Simulation summary

amorphous SiO2 surface with 4.1 OH groups per nm², band of the bend of OH bonded to Si (mixed with the Si-O stretch of OH bonded to Si; motion of the slab's own bonds; the 2nd highest in wavenumber of 4 such; one mode per cell) at the reacting site before the step O-H* + SiMe2(NMe2)2 → O-SiMe(NMe2)2* + CH4, cell area 1.5 nm² by r2SCAN+rVV10 (remark: not checked against measurements; one small patch, and a learned potential made the glass) -> IR intensity per cell with the field normal to the surface 1.9 km/mol
dimerized Si(100)-(2×1) slab with one Si–OH and one Si–H bond per dimer (all Si–OH on the same side of the row), band of the Si-O stretch of O bonded to Hf and Si (mixed with the Hf-O stretch of O bonded to Hf and Si; one mode per cell) at the reacting site after the step O-H* + HfCl4 → O-HfCl3* + HCl, cell area 1.2 nm² by rev-vdW-DF2 (remark: not checked against measurements; the product may have lower forms) -> IR intensity per cell with the field normal to the surface 230 km/mol
β-Si3N4(0001) (NH2: 6.0 nm⁻², NH: 6.0 nm⁻²), band of the N-H stretch of weakly hydrogen-bonded NH bonded to two Si (one mode per cell) at the reacting site before the step N-MoF5* + N2H4 → N-MoF4(NHNH2)* + HF (earlier: MoF6 binds at N-H and loses F as HF; one surface proton had also moved), cell area 1.5 nm² by DFT-PBEsol (remark: not checked against measurements) -> IR intensity per cell with the field normal to the surface 22 km/mol
hydroxylated monoclinic HfO2(-111), with 2.3 terminal OH and 2.3 bridging OH per nm², band of the O-H stretch of hydrogen-bonded OH bonded to two Hf (one mode per cell) at the reacting site after the step O-H* + SiMe3Cl → O-SiMe3* + HCl, 1.3 nm² cell by rev-vdW-DF2 (remark: not checked against measurements; the product may have lower forms) -> IR intensity per cell with the field normal to the surface 50 km/mol
AlN(10-10) slab with a single H adsorbed on every top-layer N and a single NH2 on every top-layer Al, band of the antisymmetric C-H stretch of CH3 bonded to N (the higher in wavenumber of 2 such; 2 modes per cell) at the reacting site after the step N-H* + Hf(NEtMe)4 → N-Hf(NEtMe)3* + HNEtMe, cell area 0.9 nm² by r2SCAN+rVV10 (remark: not checked against measurements; noisy force constants; the product may have lower forms) -> IR intensity per cell with the field normal to the surface 2.0 km/mol